Relaxed structures from a DFT study of Pt on Si's site at the perfect screw dislocation in Si (Fd-3m)

They can include metastable forms and reference structures, such as a clean host or a free molecule. Learned potentials proposed many of the starting structures, and made any amorphous part.

The defect in the dipole's cell (PtSi575), relaxed in r2SCAN:
576
Lattice="20.3435 -18.8596 1.9249 19.8426 18.8596 -1.9245 0 0 15.3992" pbc="T T T"
Si 28.891 9.81 -0.952
Si 13.277 8.987 -0.713
Si 26.659 9.061 -0.735
Si 13.276 6.627 -0.64
Si 15.501 9.779 -0.559
Si 24.411 13.007 -0.572
Si 17.763 5.878 -0.464
Si 24.444 5.919 -0.531
Si 19.983 6.683 -0.451
Si 19.973 9.04 -0.493
Si 22.195 9.843 -0.534
Si 15.497 12.136 -0.527
Si 22.188 12.202 -0.482
Si 17.718 12.935 -0.446
Si 17.792 3.524 -0.323
Si 17.697 15.29 -0.314
Si 19.909 16.104 -0.289
Si 13.571 -0.452 0.047
Si 15.735 0.366 -0.031
Si 39.057 0.386 0.013
Si 19.847 18.455 -0.038
Si 5.594 0.44 0.083
Si 24.648 -3.505 0.389
Si 13.503 -2.811 0.359
Si 28.795 0.546 0.365
Si 5.486 2.785 0.359
Si 34.534 3.483 0.404
Si 26.869 -2.696 0.529
Si 32.322 2.668 0.54
Si 11.318 -3.703 0.644
Si 7.718 3.509 0.606
Si 11.306 -6.022 0.721
Si 7.71 5.884 0.699
Si 29.146 -6.664 0.828
Si 30.014 6.673 0.858
Si 30.022 9.031 0.928
Si 9.055 -6.689 1.046
Si 9.925 6.655 1.043
Si 9.925 9.019 0.961
Si 31.36 -5.886 1.165
Si 31.353 -3.513 1.245
Si 27.761 6.011 1.18
Si 12.16 9.765 1.178
Si 25.548 9.844 1.239
Si 12.205 2.681 1.347
Si 27.747 3.695 1.257
Si 14.407 5.854 1.335
Si 25.546 12.21 1.301
Si 6.761 -2.666 1.382
Si 16.632 6.648 1.436
Si 23.326 6.704 1.404
Si 16.623 9.005 1.384
Si 23.32 9.061 1.374
Si 18.845 9.807 1.431
Si 14.38 12.913 1.39
Si 4.543 -3.489 1.504
Si 33.585 -2.796 1.534
Si 25.567 2.794 1.537
Si 14.425 3.494 1.487
Si 21.106 5.902 1.481
Si 18.835 12.163 1.475
Si 21.054 12.966 1.467
Si 10.287 -0.549 1.604
Si 18.917 2.736 1.636
Si 21.129 3.546 1.613
Si 21.024 15.32 1.609
Si 25.502 0.435 1.845
Si 33.519 -0.453 1.863
Si 23.338 -0.381 1.919
Si 2.195 0.414 1.911
Si 12.407 0.356 1.882
Si 18.99 0.386 1.899
Si 35.728 0.362 1.936
Si 16.783 -0.43 1.951
Si 6.672 -0.34 2.031
Si 19.156 -16.123 2.185
Si 21.368 -15.307 2.204
Si 21.278 -3.54 2.204
Si 16.831 -2.783 2.183
Si 23.489 -2.724 2.247
Si 21.347 -12.952 2.334
Si 19.089 -6.7 2.337
Si 21.307 -5.894 2.345
Si 14.619 -3.589 2.289
Si 35.664 2.707 2.276
Si 4.36 3.573 2.285
Si 16.886 -12.215 2.378
Si 23.566 -12.149 2.406
Si 16.877 -9.859 2.426
Si 23.565 -9.791 2.437
Si 19.098 -9.056 2.381
Si 14.631 -5.944 2.421
Si 14.665 -13.018 2.472
Si 25.79 -6.628 2.506
Si 10.155 -2.773 2.513
Si 12.414 -9.091 2.627
Si 25.785 -8.983 2.572
Si 12.417 -6.742 2.632
Si 28.04 -3.492 2.568
Si 31.157 3.491 2.574
Si 28.026 -5.86 2.691
Si 8.813 2.868 2.654
Si 31.153 5.854 2.707
Si 28.785 0.579 2.848
Si 8.709 0.561 2.932
Si 28.893 9.83 2.907
Si 7.935 -5.869 3.038
Si 11.058 5.851 3.037
Si 32.509 -6.745 3.087
Si 28.906 2.885 3.096
Si 26.661 9.079 3.149
Si 7.946 -3.499 3.156
Si 30.252 -2.764 3.189
Si 11.061 3.484 3.18
Si 13.283 6.637 3.223
Si 26.658 6.726 3.162
Si 13.277 8.999 3.155
Si 24.438 5.933 3.331
Si 15.503 9.781 3.295
Si 22.194 9.834 3.314
Si 15.496 12.138 3.328
Si 24.41 12.993 3.268
Si 34.713 -3.592 3.447
Si 17.758 5.871 3.385
Si 19.979 6.675 3.397
Si 19.971 9.032 3.354
Si 22.187 12.192 3.365
Si 17.715 12.94 3.409
Si 3.392 -2.721 3.487
Si 15.565 2.704 3.471
Si 17.784 3.514 3.524
Si 24.451 3.578 3.456
Si 17.689 15.296 3.546
Si 36.925 -2.786 3.555
Si 22.243 2.768 3.562
Si 19.901 16.106 3.57
Si 26.757 -0.337 3.727
Si 3.235 -0.381 3.829
Si 36.889 -0.434 3.806
Si 15.612 0.36 3.829
Si 22.282 0.418 3.827
Si 39.09 0.383 3.85
Si 19.823 18.455 3.849
Si 13.386 -0.457 3.931
Si 20.096 -0.402 3.856
Si 5.402 0.434 3.904
Si 32.511 0.361 3.881
Si 22.493 -16.096 4.103
Si 18.036 -15.343 4.147
Si 17.949 -3.569 4.123
Si 20.159 -2.754 4.098
Si 30.39 -0.548 4.115
Si 24.633 -3.489 4.232
Si 13.492 -2.802 4.209
Si 5.47 2.793 4.211
Si 18.01 -12.987 4.281
Si 24.687 -12.933 4.334
Si 20.229 -12.18 4.269
Si 20.221 -9.823 4.308
Si 22.443 -9.018 4.347
Si 15.755 -6.726 4.333
Si 22.436 -6.66 4.294
Si 17.972 -5.924 4.256
Si 26.851 -2.667 4.344
Si 34.524 3.489 4.26
Si 13.541 -12.239 4.443
Si 15.758 -9.083 4.367
Si 24.658 -5.851 4.386
Si 32.304 2.684 4.403
Si 26.909 -12.151 4.502
Si 13.54 -9.887 4.506
Si 26.909 -9.796 4.512
Si 11.259 -3.525 4.46
Si 7.656 3.684 4.493
Si 11.267 -5.9 4.558
Si 7.668 6.003 4.565
Si 29.145 -6.686 4.678
Si 30.019 6.655 4.697
Si 29.138 -9.044 4.755
Si 9.928 9.026 4.812
Si 30.02 9.017 4.772
Si 9.051 -6.667 4.906
Si 9.921 6.668 4.889
Si 31.398 -6.022 4.994
Si 31.413 -3.704 5.049
Si 27.8 5.898 5.038
Si 27.804 3.53 5.126
Si 12.157 9.778 5.055
Si 25.533 9.868 5.098
Si 6.772 -2.698 5.202
Si 12.215 2.651 5.226
Si 14.408 5.838 5.19
Si 16.626 9.001 5.235
Si 23.314 9.064 5.228
Si 25.532 12.222 5.161
Si 14.378 12.915 5.249
Si 4.551 -3.508 5.341
Si 14.434 3.474 5.344
Si 21.099 5.906 5.334
Si 16.633 6.642 5.288
Si 23.318 6.707 5.262
Si 18.85 9.804 5.28
Si 18.843 12.162 5.322
Si 21.064 12.969 5.315
Si 33.594 -2.813 5.375
Si 25.577 2.789 5.381
Si 8.69 0.532 5.453
Si 18.911 2.737 5.485
Si 21.122 3.551 5.467
Si 21.039 15.326 5.454
Si 33.658 -0.458 5.718
Si 6.571 -0.373 5.735
Si 18.979 0.386 5.737
Si 25.66 0.442 5.655
Si 16.786 -0.431 5.761
Si 23.446 -0.374 5.756
Si 2.19 0.411 5.817
Si 35.823 0.357 5.784
Si 12.303 0.325 5.877
Si 19.167 -16.126 6.033
Si 16.826 -2.783 6.026
Si 21.378 -15.316 6.052
Si 14.616 -3.593 6.135
Si 21.282 -3.533 6.056
Si 23.495 -2.718 6.1
Si 35.675 2.699 6.116
Si 4.356 3.571 6.143
Si 21.354 -12.96 6.183
Si 16.885 -12.212 6.23
Si 19.099 -9.051 6.234
Si 19.091 -6.695 6.19
Si 21.31 -5.889 6.196
Si 14.664 -13.014 6.331
Si 23.572 -12.157 6.257
Si 16.878 -9.855 6.279
Si 23.564 -9.801 6.286
Si 25.782 -6.658 6.347
Si 14.632 -5.948 6.262
Si 12.408 -9.089 6.45
Si 25.79 -9.019 6.414
Si 12.409 -6.731 6.435
Si 27.998 -3.507 6.378
Si 8.822 2.756 6.36
Si 31.128 3.479 6.442
Si 28.005 -5.872 6.528
Si 10.164 -2.883 6.506
Si 30.367 -0.594 6.607
Si 31.137 5.848 6.561
Si 10.268 -0.577 6.781
Si 28.892 9.813 6.752
Si 7.918 -5.864 6.899
Si 30.249 -2.898 6.877
Si 11.042 5.85 6.881
Si 32.5 -6.728 6.983
Si 7.916 -3.498 7.037
Si 28.914 2.756 7.048
Si 11.03 3.481 7.002
Si 26.661 6.714 6.976
Si 13.28 8.978 7.004
Si 26.66 9.066 6.978
Si 13.277 6.619 7.07
Si 15.502 9.776 7.145
Si 24.412 13.007 7.131
Si 17.764 5.877 7.239
Si 24.443 5.923 7.176
Si 19.974 9.039 7.208
Si 22.196 9.843 7.169
Si 15.501 12.134 7.178
Si 22.189 12.201 7.22
Si 34.7 -3.592 7.304
Si 3.414 -2.723 7.329
Si 15.582 2.709 7.332
Si 24.459 3.568 7.306
Si 19.983 6.682 7.252
Si 17.721 12.934 7.256
Si 36.91 -2.784 7.418
Si 22.246 2.765 7.408
Si 17.794 3.523 7.38
Si 17.699 15.289 7.389
Si 19.91 16.104 7.412
Si 32.374 0.305 7.587
Si 13.572 -0.451 7.749
Si 3.372 -0.379 7.686
Si 20.098 -0.401 7.696
Si 26.65 -0.38 7.681
Si 36.838 -0.438 7.712
Si 15.737 0.366 7.672
Si 22.311 0.414 7.653
Si 39.037 0.38 7.728
Si 19.845 18.455 7.664
Si 5.596 0.44 7.784
Si 20.157 -2.753 7.948
Si 28.773 0.516 7.879
Si 22.486 -16.094 7.968
Si 18.041 -15.342 7.991
Si 17.944 -3.563 7.972
Si 18.013 -12.988 8.128
Si 20.231 -12.182 8.115
Si 22.433 -6.668 8.144
Si 17.966 -5.92 8.106
Si 24.628 -3.512 8.077
Si 13.505 -2.811 8.06
Si 5.487 2.786 8.059
Si 34.521 3.464 8.096
Si 24.687 -12.932 8.195
Si 20.221 -9.827 8.156
Si 15.752 -9.082 8.218
Si 22.442 -9.023 8.196
Si 15.747 -6.725 8.185
Si 24.654 -5.869 8.231
Si 26.843 -2.706 8.203
Si 32.305 2.636 8.218
Si 13.526 -12.232 8.294
Si 11.319 -3.702 8.345
Si 7.718 3.511 8.307
Si 26.903 -12.131 8.401
Si 13.524 -9.867 8.354
Si 26.905 -9.781 8.39
Si 11.307 -6.021 8.422
Si 7.711 5.887 8.4
Si 29.137 -6.675 8.521
Si 29.14 -9.037 8.606
Si 30.021 6.664 8.554
Si 30.023 9.024 8.628
Si 9.055 -6.687 8.748
Si 9.925 6.658 8.744
Si 9.924 9.024 8.662
Si 31.351 -5.91 8.858
Si 31.336 -3.537 8.912
Si 27.78 5.975 8.884
Si 12.155 9.779 8.884
Si 25.548 9.845 8.947
Si 12.205 2.681 9.047
Si 27.78 3.645 8.953
Si 14.408 5.851 9.041
Si 25.546 12.21 9.006
Si 6.763 -2.665 9.082
Si 16.632 6.648 9.137
Si 23.327 6.704 9.11
Si 16.625 9.005 9.086
Si 23.32 9.062 9.077
Si 18.846 9.807 9.132
Si 14.377 12.922 9.089
Si 4.544 -3.489 9.205
Si 33.564 -2.804 9.227
Si 25.585 2.79 9.237
Si 14.425 3.491 9.19
Si 21.107 5.902 9.184
Si 18.837 12.162 9.176
Si 21.056 12.967 9.167
Si 10.287 -0.549 9.304
Si 18.92 2.736 9.339
Si 21.132 3.545 9.319
Si 21.027 15.321 9.308
Si 33.381 -0.473 9.579
Si 23.385 -0.38 9.638
Si 35.639 0.344 9.65
Si 2.194 0.415 9.611
Si 12.406 0.356 9.583
Si 18.994 0.385 9.608
Si 25.57 0.435 9.561
Si 16.785 -0.43 9.655
Si 6.676 -0.34 9.73
Si 19.15 -16.127 9.89
Si 21.363 -15.31 9.907
Si 21.282 -3.539 9.905
Si 16.833 -2.784 9.886
Si 21.344 -12.955 10.035
Si 19.089 -6.701 10.037
Si 21.308 -5.894 10.046
Si 14.62 -3.59 9.991
Si 23.496 -2.727 9.95
Si 35.637 2.689 9.978
Si 4.361 3.576 9.985
Si 16.879 -12.224 10.077
Si 23.563 -12.151 10.108
Si 16.874 -9.865 10.126
Si 23.563 -9.793 10.138
Si 19.096 -9.059 10.081
Si 14.632 -5.945 10.122
Si 14.656 -13.032 10.169
Si 25.784 -6.629 10.203
Si 28.015 -3.498 10.228
Si 10.155 -2.773 10.213
Si 12.414 -9.094 10.328
Si 25.783 -8.984 10.27
Si 12.417 -6.745 10.333
Si 31.163 3.469 10.265
Si 28.022 -5.866 10.384
Si 28.929 0.455 10.358
Si 8.814 2.869 10.353
Si 31.155 5.837 10.405
Si 8.711 0.563 10.632
Si 28.894 9.824 10.606
Si 7.935 -5.869 10.74
Si 11.058 5.855 10.737
Si 32.5 -6.723 10.793
Si 30.198 -2.656 10.757
Si 28.946 2.774 10.781
Si 26.667 9.062 10.848
Si 7.947 -3.499 10.857
Si 11.061 3.487 10.879
Si 13.281 6.644 10.924
Si 26.671 6.7 10.862
Si 13.274 9.009 10.855
Si 24.445 5.925 11.031
Si 15.502 9.786 10.994
Si 22.193 9.836 11.015
Si 15.493 12.143 11.026
Si 24.409 12.997 10.968
Si 34.705 -3.581 11.145
Si 17.758 5.87 11.085
Si 19.978 6.676 11.097
Si 19.971 9.033 11.055
Si 22.187 12.194 11.065
Si 17.714 12.942 11.107
Si 3.394 -2.719 11.186
Si 15.565 2.701 11.172
Si 17.782 3.514 11.224
Si 24.467 3.569 11.159
Si 17.69 15.298 11.242
Si 36.92 -2.785 11.253
Si 22.254 2.764 11.264
Si 19.902 16.107 11.267
Si 3.24 -0.379 11.525
Si 26.866 -0.376 11.451
Si 36.863 -0.433 11.496
Si 15.608 0.358 11.529
Si 22.309 0.414 11.536
Si 39.073 0.383 11.541
Si 19.828 18.457 11.535
Si 13.382 -0.458 11.63
Si 20.114 -0.404 11.558
Si 5.406 0.437 11.601
Si 32.32 0.289 11.658
Si 22.494 -16.094 11.804
Si 18.017 -15.356 11.847
Si 17.953 -3.57 11.825
Si 20.165 -2.756 11.802
Si 24.637 -3.499 11.934
Si 13.49 -2.803 11.909
Si 5.473 2.796 11.91
Si 17.998 -12.998 11.982
Si 24.689 -12.929 12.034
Si 20.22 -12.187 11.97
Si 20.217 -9.829 12.008
Si 22.439 -9.023 12.048
Si 15.755 -6.73 12.034
Si 22.435 -6.664 11.995
Si 17.973 -5.926 11.956
Si 26.862 -2.701 12.048
Pt 30.189 -0.614 11.978
Si 34.49 3.452 11.961
Si 13.539 -12.25 12.141
Si 15.756 -9.088 12.067
Si 24.658 -5.858 12.089
Si 32.247 2.647 12.128
Si 26.912 -12.143 12.202
Si 13.538 -9.895 12.206
Si 26.914 -9.786 12.213
Si 11.258 -3.527 12.16
Si 7.659 3.689 12.192
Si 11.266 -5.903 12.257
Si 7.671 6.009 12.264
Si 29.145 -6.662 12.375
Si 30.023 6.641 12.396
Si 29.143 -9.026 12.455
Si 9.928 9.038 12.51
Si 30.02 9.007 12.469
Si 9.051 -6.671 12.606
Si 9.923 6.677 12.587
Si 31.377 -5.921 12.667
Si 31.379 -3.559 12.711
Si 27.815 5.849 12.729
Si 12.149 9.816 12.74
Si 27.836 3.463 12.826
Si 25.534 9.866 12.79
Si 6.772 -2.696 12.901
Si 12.214 2.651 12.924
Si 14.408 5.838 12.886
Si 16.625 9.003 12.933
Si 23.315 9.063 12.926
Si 25.532 12.221 12.857
Si 14.375 12.926 12.944
Si 4.551 -3.505 13.041
Si 14.433 3.474 13.042
Si 21.1 5.905 13.031
Si 16.631 6.644 12.986
Si 23.319 6.705 12.958
Si 18.848 9.806 12.979
Si 18.841 12.163 13.02
Si 21.062 12.971 13.014
Si 33.592 -2.787 13.073
Si 25.595 2.772 13.081
Si 8.69 0.533 13.153
Si 18.911 2.737 13.182
Si 21.123 3.55 13.162
Si 21.038 15.327 13.153
Si 6.572 -0.372 13.434
Si 33.64 -0.432 13.436
Si 18.975 0.384 13.428
Si 25.728 0.43 13.364
Si 16.783 -0.434 13.456
Si 23.49 -0.379 13.458
Si 2.193 0.414 13.509
Si 35.817 0.368 13.474
Si 12.301 0.325 13.575
Si 19.161 -16.126 13.73
Si 16.825 -2.785 13.724
Si 21.374 -15.316 13.75
Si 14.615 -3.595 13.834
Si 21.292 -3.533 13.759
Si 23.511 -2.721 13.807
Si 35.671 2.704 13.816
Si 4.357 3.574 13.84
Si 21.353 -12.959 13.881
Si 16.87 -12.228 13.931
Si 19.094 -9.058 13.934
Si 19.09 -6.699 13.891
Si 21.311 -5.89 13.897
Si 14.644 -13.039 14.032
Si 23.573 -12.154 13.956
Si 16.871 -9.866 13.978
Si 23.567 -9.797 13.986
Si 14.63 -5.95 13.961
Si 12.407 -9.094 14.149
Si 25.794 -9.011 14.116
Si 12.408 -6.736 14.134
Si 25.791 -6.647 14.052
Si 28.024 -3.487 14.095
Si 8.822 2.758 14.059
Si 28.017 -5.854 14.236
Si 10.163 -2.883 14.205
Si 31.113 3.479 14.168
Si 31.133 5.848 14.27
Si 10.267 -0.576 14.481
Si 30.418 -0.471 14.462
Si 7.918 -5.864 14.597
Si 30.262 -2.798 14.61
Si 11.042 5.852 14.577
Si 32.485 -6.676 14.661
Si 7.915 -3.498 14.735
Si 11.031 3.483 14.7
Si 26.661 6.709 14.654
Si 28.91 2.749 14.806
Si 34.699 -3.582 14.998
Si 3.413 -2.721 15.027
Si 15.581 2.708 15.029
Si 24.459 3.563 14.998
Si 36.913 -2.78 15.111
Si 22.245 2.763 15.101
Si 22.301 0.41 15.33
Si 3.369 -0.378 15.383
Si 20.09 -0.404 15.381
Si 26.687 -0.369 15.422
Si 36.866 -0.432 15.388
Si 32.437 0.341 15.357
Si 20.156 -2.754 15.645
Si 22.488 -16.092 15.664
Si 18.039 -15.339 15.688
Si 17.943 -3.565 15.67
Si 18.013 -12.986 15.828
Si 20.231 -12.18 15.813
Si 22.438 -6.664 15.844
Si 17.965 -5.922 15.804
Si 24.69 -12.93 15.893
Si 20.223 -9.825 15.855
Si 15.75 -9.084 15.918
Si 22.444 -9.021 15.895
Si 15.745 -6.726 15.884
Si 24.66 -5.863 15.935
Si 13.522 -12.235 15.997
Si 26.905 -12.127 16.1
Si 13.523 -9.869 16.053
Si 26.909 -9.776 16.09
Si 29.144 -9.028 16.308
